Simulation summary

trigonal VTaTiC3 (P3m1); DFT-PBE; electronic DOS g(EF) 0.327 states/eV per atom
hexagonal ReMoO6 (P6/mmm), +3% equibiaxial strain in (10-10), other strain components zero; DFT-PBEsol (remark: doubtful); electronic density of states near the Fermi level (within about 0.4 eV) 0.248 states/eV per atom; strain energy 36.88 meV atom⁻¹
trigonal PtTe2 (P-3m1), -1.5% equibiaxial strain in (10-10), other strain components zero; DFT-PBE; electronic density of states near the Fermi level (within about 0.2 eV) 0.419 states/eV per atom; Fermi velocity averaged over the Fermi surface 5.516 10⁵ m/s; strain energy 4.476 meV atom⁻¹; mean biaxial stress (tension positive) -1.848 GPa
hexagonal CsVBr3 (P63/mmc), -1.5% isotropic strain within the (0001) plane; DFT-PBEsol; unit cell dimension a 7.348 Å; unit-cell parameter c 6.427 Å; volumetric mass density 4.681 g/cm3; average nearest-neighbor distance ⟨dNN⟩ 2.817 Å; shortest V–neighbor distance in the first coordination shell 2.602 Å; maximum first-shell bond length around vanadium 2.602 Å [experimental value: unstrained CsVBr3 (CsNiCl3 type, P63/mmc): a = 7.56, c = 6.32 Å]
tau-MnAl (P4/mmm); DFT (LDA); electronic density of states near the Fermi level (within about 0.2 eV) 0.516 states/eV per atom; Fermi velocity averaged over the Fermi surface 4.814 10⁵ m/s; near-EF spin polarization -39.35 %; Hill-averaged shear modulus GH 92.84 GPa; isotropic Young's modulus in the Voigt–Reuss–Hill (VRH) scheme 232.0 GPa; elastic constant C11 332.0 GPa
trigonal Ge2Sc2Te5 (P-3m1); HSEsol; calculated VBM–CBM gap 1.10 eV
orthorhombic Ta2WMo2 (Fmmm); LDA (VWN); calculated VBM–CBM gap 0.00 eV
monoclinic CoPt3GeSi3 (Pm); DFT-PBE; unit cell dimension a 5.508 Å; unit-cell edge length b 3.562 Å; unit-cell parameter c 6.011 Å; volumetric mass density 11.28 g/cm3; average nearest-neighbor distance ⟨dNN⟩ 2.403 Å; β (conventional cell) 90.69 degrees